First-principles data

## CaPdSb [Pnma]
r2SCAN+rVV10 results
shear modulus: 36.3 GPa
Young's modulus (Y): 95 GPa

## NaSrAsS₄ [Ama2]
AMSET (on r2SCAN's bands) results
electron mobility in the cell: 15.6 cm² V⁻¹ s⁻¹
hole mobility μ_p in the solar cell: 5.4 cm² V⁻¹ s⁻¹

## Rb3ZnH5 [I4/mcm]
DFT-r2SCAN results
ρ: 3.05 g cm⁻³
energy relative to competing phases: 0 meV/atom
cohesive energy: 2.02 eV/atom

## Li4Ca3Si2N6 [C2/m]
DFT-r2SCAN results
enthalpy of formation: -1.16 eV/atom

## AgCuZnGeTe₄ [I4̄]
DFT-HSE06 results
calculated energy gap: 0.35 eV

## kesterite-type Ag₂ZnGeS₄
DFT-r2SCAN results
ρ: 4.66 g cm⁻³
energy relative to competing phases: -14 meV/atom
cohesive energy: 3.35 eV/atom
observed: Ag2ZnGeS4 (tetragonal): density 4.6799 g/cm³ (calculated from X-ray lattice parameters)

## La₃Ni₂In₇ [Cmmm]
DFT-r2SCAN results
enthalpy of formation: -0.54 eV/atom

## MnFePd₆ [P4/mmm]
DFT-r2SCAN results
ρ: 10.66 g cm⁻³
energy relative to competing phases: 0 meV/atom
cohesive energy: 4.33 eV/atom
density of states at the Fermi energy: 0.65 per eV per atom

## monoclinic copper germanium sulfide
r2SCAN+rVV10 results
shear modulus: 37 GPa
Young's modulus (Y): 97 GPa

## K₂NaCl₃ [P3̄m1]
DFT-HSE06 results
calculated energy gap: 6.52 eV

## NaLa(CO₃)₂ [Pmc2₁]
r2SCAN+rVV10 results
ρ: 3.85 g cm⁻³
energy relative to competing phases: 35 meV/atom
cohesive energy: 6.11 eV/atom

## GaAsSe₃(010) surface [Cmc2₁]
r2SCAN+rVV10 results
E_vac − E_VBM: 5.39 eV

## ordered Mg₀.₈Zn₀.₂O [C2/m]
DFT-r2SCAN results
enthalpy of formation: -2.69 eV/atom

## Ca₃BiO₆ [R3̄]
DFT-r2SCAN results
shear modulus: 21 GPa
Young's modulus (Y): 59 GPa

## Sr₂Sc₂O₅ [Ima2]
derived from DFT (r2SCAN) results
starting DFT (r2SCAN) gap for G0W0: 3.73 eV

## ordered Ge₀.₅Si₀.₅S₂ [I4̄]
DFT-r2SCAN results
shear modulus: 19 GPa
Young's modulus (Y): 46 GPa